First-principles data

B3LYP-D4/C-PCM run on second intermediate in the aqueous cleavage of the Si-O bond of Si(OH)2F-OSiH3 (a cluster model of SiO2) by water (helped by F⁻), 3 further explicit waters, etchant at 1 mol/L, associative path; at this point: adduct finished: distance between the central Si and the leaving O = 1.748 Å
ωB97M-V//PBE0-D3(BJ) run on gaseous Ag(NMe2) finished: multiplicity (2S + 1) of the ground state = 1
ωB97X-D3(BJ) run on gaseous Ru(CO)(NH3)⁻, doublet, anion of: ammine(carbonyl)ruthenium finished: Ru–C distance = 1.783 Å, Ru–N distance = 2.204 Å, θ_C-Ru-N = 179 °
CCSD(T)//ωB97X-D3(BJ) run on process e⁻ + C2F3Cl → CFCl + CF2⁻ (dissociative attachment, gas phase), parent molecule: chlorotrifluoroethylene (remark: not checked against measurements) finished: thermodynamic energy threshold E_thr at 0 K = 3.30 eV
HSE06 hybrid DFT run on molecular O2 interstitial defect in a-InGaZnO4 cooled at a rate of 270 K ps⁻¹, mean over sites next to voids (remark: a learned potential made the glass; not checked against measurements, and a related check on crystals missed) finished: effective electron–electron correlation energy U = 0.43 eV
HSE06 on r²SCAN geometries run on amorphous multicomponent oxide with In, Ga and Zn cations in a mole ratio of 3:1:2, O atom (bonded to 1 Ga and 3 Zn at 1.86 to 2.02 Å), pristine, quenched model 5 (remark: such values missed their lab check; a learned potential made the glass) finished: ¹⁷O C_Q = -2.42 MHz
r2SCAN meta-GGA run on excess Ag atom in non-crystalline MoN, largest-void insertion with ionic relaxation, mean of the per-site values (remark: not checked against measurements; a learned potential made the glass) finished: formation energy in the Ag-rich limit (bulk Ag reference) = 2.19 eV
ωB97M-V/SMD//B3LYP-D4 with no outer waters run on [Al(H2O)6]³⁺(aq) + CO3²⁻(aq) ⇌ [Al(HCO3)(OH)(H2O)4]⁺(aq) + H2O, ligand, in any protonation state: carbonate (remark: this method missed its lab check; the method's mean absolute error on like measurements is 8.1 log units) finished: log10 of the association constant at 25 °C = 29.5, standard Gibbs free energy of reaction at 25 °C = -168.1 kJ/mol
HSE06 hybrid DFT run on zircon-type HfSiO4, Hf-site vacancy, charge -1, spin 1/2, about C1 symmetry, nucleus: Hf with 8 O at 2.09 to 2.28 Å, 4.23 Å from the atom with the most spin (remark: this charge is never the stable one; the isotropic part lacks core polarization) finished: ¹⁷⁷Hf principal hyperfine coupling constant (smallest in magnitude) = -0.95 MHz, ¹⁷⁷Hf A-tensor eigenvalue of intermediate magnitude = -1.29 MHz, hafnium-177 hyperfine interaction tensor eigenvalue farthest from zero = -1.38 MHz
LDA on r²SCAN geometries run on BAs [F-43m], slip by 1/2[1-10] on (111), in the shuffle set, with 10×10²⁰ free holes per cm³ (remark: not checked against measurements) finished: unstable stacking-fault energy, also relaxed sideways = 2781 mJ/m²
r²SCAN molecular dynamics run on H/Si(100)-(2×1) (1 H per dimer atom, then H → F at 5.1 nm⁻²), recoil ejection of F from the surface, 6.846 eV F recoil perpendicular to and away from the surface, outermost site, 1 F–Si surface bond, cell area 1.18 nm², 0 K, one run finished: peak restoring force on F = 4.07 eV/Å, vertical distance risen by F at the point of strongest force = 0.45 Å, polar ejection angle θ as the F clears the surface = 18 °, in-plane kinetic energy of F on leaving the surface = 0.07 eV, slab kinetic energy as the F atom clears the surface = 0.33 eV, maximum atomic displacement in the slab as the F atom clears the surface = 0.47 Å
LAK on r²SCAN geometries run on amorphous In-Zn oxide (In:Zn = 1:1), O atom (bonded to 1 In and 3 Zn; 3.69 Å from the defect) at interstitial H (charge -1; as H on metal; nearest metals Zn at 1.7 Å, In at 1.8 Å, Zn at 2.5 Å, In at 2.8 Å and Zn at 3.3 Å) (remark: such values missed their lab check; a learned potential made the glass; usually not the lowest form at this charge) finished: ¹⁷O C_Q = 1.92 MHz